DFT results

We ran optB86b-vdW on Au2CuInSn4 (space group P2/m) (remark: doubtful: it includes the strain energy of another functional's geometry) and found that its energy of formation is -0.1 eV/atom.